Computed values

crystal & system & theory & remark & result \\
\hline
amorphous Ga2O3 & O atom (bonded to 3 Ga; 1.54 Å from the defect) at interstitial H (charge -1; as a hydroxyl; nearest metals Ga at 2.4 Å, Ga at 2.5 Å, Ga at 2.5 Å, Ga at 2.6 Å and Ga at 2.7 Å) & HSE06 on r2SCAN geometries & such values missed their lab check; a learned potential made the glass; metals trap two of the electrons, and in HSE06 such forms are almost never as stable as charge +1; includes a lasting rearrangement of the glass & ¹⁷O NMR quadrupolar coupling parameter C_Q 4.49 MHz \\
amorphous InGaZnO4 of low density (5.53 g/cm³) & O atom (bonded to 1 In and 2 Ga; 2.95 Å from the defect) at interstitial H (charge -1; as H on metal; nearest metals Ga at 1.6 Å, Zn at 1.7 Å, Ga at 3.1 Å, Ga at 3.1 Å and Ga at 3.1 Å) & DFT (r2SCAN) & such values missed their lab check; a learned potential made the glass; usually not the lowest form at this charge & ¹⁷O NMR quadrupolar coupling parameter C_Q 5.90 MHz; electric field gradient asymmetry parameter 0.10 \\
amorphous In-Ga-Zn-O (In:Ga:Zn = 10:1:1) & O atom (bonded to 4 In; 3.09 Å from the defect) at interstitial H (charge +1; as a hydroxyl; nearest metals In at 2.6 Å, In at 2.7 Å, In at 2.8 Å, Ga at 3.0 Å and In at 3.2 Å) & LAK on r2SCAN geometries & such values missed their lab check; a learned potential made the glass & ¹⁷O NMR quadrupolar coupling parameter C_Q 2.13 MHz \\
amorphous In-Ga-Zn oxide (In:Ga:Zn = 1:1:4) & O atom (bonded to 1 In and 3 Zn; 3.14 Å from the defect) at interstitial H (charge +1; as a hydroxyl; nearest metals Zn at 2.4 Å, Ga at 2.5 Å, Zn at 2.7 Å, Zn at 2.7 Å and Zn at 2.7 Å) & LAK on r2SCAN geometries & such values missed their lab check; a learned potential made the glass; includes a lasting rearrangement of the glass & ¹⁷O NMR quadrupolar coupling parameter C_Q 1.90 MHz \\